Calculated properties

With r2SCAN, we obtain for the (111) surface of orthorhombic La2Ni2In (space group Cmmm) (no spin) a surface energy γ of 0.92 J/m².
With HSE06 defect energies with mass action, we obtain for WS2 containing 10^20.5 Nb atoms/cm³, grown at 1100 °C and anion richness 0.9 (0 = anion-poor, 1 = anion-rich) (remark: an upper limit) a decimal logarithm of the compensation charge density in cm⁻³ of 12.